Calculated properties

compound; system; theory; remark; IR intensity per cell from the dynamic dipole normal to the surface [km/mol]
α-cristobalite SiO2(101) surface with 4.9 single silanol groups per nm²; "band of the Mo-O stretch of O bonded to Mo (the higher in wavenumber of 2 such; one mode per cell) at the reacting site after the step O-SiMe3* + MoO2Cl2 → O-MoO2Cl* + SiMe3Cl (earlier: SiMe3(NMe2) binds at O-H and loses NMe2 as HNMe2), cell area 1.6 nm²"; rev-vdW-DF2; "not checked against measurements; the product may have lower forms"; 130